Crystal & Symmetry & System & Theory & Remark & Result \\
\hline
monoclinic Mg$_6$Sn$_5$Bi & C2/m & neutral Sn self-interstitial (Sn$_{\mathrm{i}}$), 24-atom cell, from the pure elements & r²SCAN+rVV10 & doubtful: it includes the strain energy of another functional's geometry & formation energy 1.42 eV \\
triclinic Mg$_5$Rh$_4$Ga$_2$(001) & P-1 & 14.9 Å film & hybrid DFT (HSE06) & - & work function 4.34 eV \\
NbPd14Ag & P4/mmm & - & PBEsol+SOC & - & density of states within about 0.4 eV of the Fermi level 1.125 states/eV per atom \\
rhombohedral LaAg$_2$Zn & R-3m & neutral vacant Zn site (Va$_{\mathrm{Zn}}$), 32-atom cell, from the pure elements & r²SCAN+D3(BJ) & - & formation energy 1.14 eV \\
SrPuO4 & R-3m & (11-20) surface, 3.9 Å film & hybrid DFT (HSE06) & - & largest spin moment on one atom 2.017 μB \\
monoclinic Sr$_2$Ru$_3$O$_8$(110) & C2/m & 10.8 Å film & hybrid DFT (HSE06) & - & largest spin moment on one atom 1.327 μB \\
rhombohedral Rh$_3$Co$_4$(11-20) & R-3m & 5.2 Å film & GAM & doubtful: it includes the strain energy of another functional's geometry & surface energy 2.27 J/m² \\
HgPF6Br & - & sheet & DFT-PBEsol & - & computed widest gap near the Fermi level 2.764 eV; computed gap between filled and empty levels 2.456 eV \\